Computed values

Compound; Symmetry; Method; Result
tetragonal Au₂HfRh; P4/nmm; DFT-r2SCAN; formation energy -0.63 eV/atom
orthorhombic Au₃IrNb₁₂; Pmmm; DFT-r2SCAN; "minimum Nb–Nb interatomic distance 2.52 Å; nearest-neighbour Nb–Ir distance 2.86 Å; nearest-neighbour Nb–Au distance 2.91 Å"
ZnMn4F10; R-3m; r2SCAN+U; magnetization M 0.00 μB per atom
YMgAu4Al2; R-3m; DFT-r2SCAN; "mean Bader basin volume V_Bader of Y 15.2 Å^3; mean Bader basin volume V_Bader of Mg 5.2 Å^3; mean Bader basin volume V_Bader of Au 27.2 Å^3; mean Bader basin volume V_Bader of Al 9.3 Å^3"
cubic BiLi₃; -; r2SCAN shifted to the HSE06 gap + SOC; "n∞ 3.37; clamped-ion dielectric permittivity ε(∞) 11.3; real part of the complex refractive index at 589 nm 4.32; direct-transition absorption onset at α = 1 × 10⁴ cm⁻¹ 1.15 eV; calculated optical absorption onset relative to Eg 0.91 eV; direct-transition absorption onset at α = 10 × 10⁴ cm⁻¹ 2.07 eV"
trigonal Cl₈Co₂NaRb₃; P3̄m1; r2SCAN+U+rVV10; CBM effective mass 24.00 m_0
monoclinic Br₄CoK₂; P2₁/m; r2SCAN+U+rVV10; "mh* along b 5.4 m_0; hole effective mass perpendicular to the bc plane 6.9 m_0; m*h,∥c 12 m_0"
tetragonal AlPd₁₂Sn₃; P4/mmm; DFT-r2SCAN; "unscreened Drude plasma energy 3.05 eV; minimum unscreened plasma energy over polarizations 2.74 eV; plasmonic quality factor −ε1/ε2 at 633 nm 0.21; solar absorptance αs (opaque) 36 %; luminous transmittance of a 10 nm thick film 15 %; bandwidth of hyperbolic dispersion 0.00 eV"